Simulation summary

Within PBEsol, HfSiC2 (space group P63mc) (at 7.5 GPa) is found to have a volume of 12 Å³/atom.